orthorhombic ScNb₃Ru₄ (Pmmm) was studied in r2SCAN, where its C_abs/V of a small sphere in water (400–700 nm) equals 7.7 μm²/μm³ and its C_abs/V of a small sphere in water (700–1350 nm) equals 4.5 μm²/μm³.
rhombohedral Nd₂Zn₁₇ (R3̄m) was studied in r2SCAN, where its ε1 at 633 nm equals 2.6 and its ε″(633 nm) equals 30.
Within r2SCAN, rhombohedral Y₈GeSi₃Se₄ (R3̄m) is found to have a closest Y–Si contact distance of 2.86 Å, a closest Y–Ge contact distance of 2.87 Å and a closest Y–Se contact distance of 2.98 Å.
Within r2SCAN, orthorhombic Cu₄In (Imma) is found to have a 3d-projected local density of states at the Fermi level per eV per copper atom of 0.098, a 5s-projected local density of states at the Fermi level per eV per indium atom of 0.084 and a 5p-projected local density of states at the Fermi level per eV per indium atom of 0.53.